First-principles data

## bare, unpassivated (001) surface of the C54 polymorph of TiSi$_2$, surface Ti atom (bonded to 8 Si, and to F of the adsorbate; level with the adsorbate-free surface's top heavy atom) beside intact adsorbed CH3F, adsorption density 0.64 nm⁻²
r2SCAN+rVV10 results
remark: the thin slab distorts; the surface is metastable, as it has a lower form
min. Ti-Si bond distance: 2.56 Å
maximum bond distance r$_{max}$(Ti–Si): 2.91 Å
length of the Ti-F bond to the adsorbed species: 2.18 Å